Calculated properties

When zinc titanium nitride (space group Pna21) is calculated with DD-r2SCANH with spin-orbit coupling, the calculated energy band gap is 3.68 eV.